DFT results

| Formula | Symmetry | Method | Result | expt. |
|---|---|---|---|---|
| Mg1 Pt1 Sn1 | P63mc, #186 | r2SCAN | theoretical density 9.35 g/cm³; energy above the convex hull of competing phases 142 meV/atom; cohesive energy 4.14 eV atom⁻¹; DOS(E_F) 0.34 per eV per atom | - |
| ThAgHg | P63/mmc | r2SCAN | theoretical density 12.55 g/cm³; energy above the convex hull of competing phases -13 meV/atom; cohesive energy 3.38 eV atom⁻¹; DOS(E_F) 0.74 per eV per atom | - |
| Li2Ca3N6 | P63/mcm | r2SCAN+rVV10 | theoretical density 2.70 g/cm³; energy above the convex hull of competing phases 82 meV/atom; cohesive energy 4.14 eV atom⁻¹; DOS(E_F) 0.24 per eV per atom | - |
| β-gallium oxyhydroxide | Pmn21, #31 | r2SCAN+rVV10 | theoretical density 5.48 g/cm³; energy above the convex hull of competing phases 13 meV/atom; cohesive energy 4.53 eV atom⁻¹ | GaO(OH) (orthorhombic, Pnma): density = 5.23 g/cm³ (298 K) |
| A15 Mo3Sn | - | r2SCAN | theoretical density 10.22 g/cm³; energy above the convex hull of competing phases 55 meV/atom; cohesive energy 4.98 eV atom⁻¹; DOS(E_F) 0.55 per eV per atom | - |
| wurtzite-stannite copper cadmium germanium sulfide | - | r2SCAN | theoretical density 4.62 g/cm³; energy above the convex hull of competing phases -3 meV/atom; cohesive energy 3.58 eV atom⁻¹ | density = 4.6 g/cm³ (orthorhombic, calculated from X-ray cell) |
| Cu2 K2 S4 Ti1 | P42/mcm, #132 | r2SCAN | theoretical density 3.22 g/cm³; energy above the convex hull of competing phases -66 meV/atom; cohesive energy 4.12 eV atom⁻¹ | - |
| B1 Be1 W1 | P-6m2, #187 | PBEsol | theoretical density 12.31 g/cm³; DOS(E_F) 0.25 per eV per atom | - |
| Li17 Si6 Sr6 | Fm-3m, #225 | r2SCAN | theoretical density 2.17 g/cm³; energy above the convex hull of competing phases 0 meV/atom; cohesive energy 2.56 eV atom⁻¹; DOS(E_F) 0.20 per eV per atom | - |
| Al2 Br4 Hg3 S2 | P-1, #2 | r2SCAN+rVV10 | theoretical density 5.64 g/cm³; energy above the convex hull of competing phases -9 meV/atom; cohesive energy 2.86 eV atom⁻¹ | - |
| Al2 Mg1 Se4 | R-3m, #166 | r2SCAN | theoretical density 3.79 g/cm³; energy above the convex hull of competing phases 29 meV/atom; cohesive energy 3.85 eV atom⁻¹ | - |
| Ge3 Pt4 Si2 Zn3 | P-43m, #215 | r2SCAN | theoretical density 10.17 g/cm³; energy above the convex hull of competing phases 75 meV/atom; cohesive energy 4.41 eV atom⁻¹; DOS(E_F) 0.47 per eV per atom | - |